Computed values

Within PBEsol, tetragonal InSnSb (space group I4mm, #107) is found to have a lowest zone-centre optic mode frequency (negative when imaginary) of 62.58 cm⁻¹. wurtzite-derived zinc silicon nitride (+1.5% [001]/[100] shear strain) was studied in PBEsol, where its calculated minimum direct band gap equals 3.602 eV. orthorhombic Mg₃SiO (space group Imma, #74) was studied in PBEsol, where its electronic DOS in a window of about ±0.2 eV centered on the Fermi energy equals 0.074 states/eV per atom. cubic CuZr (space group Pm3̄m, #221) (+4.5% [111] uniaxial strain, lateral dimensions fixed) was studied in MACE-MPA-0 (machine-learned potential), where its ΔE vs. the undeformed cell equals 17.62 meV/atom and its uniaxial stress (+ tensile, − compressive) equals 6.674 GPa.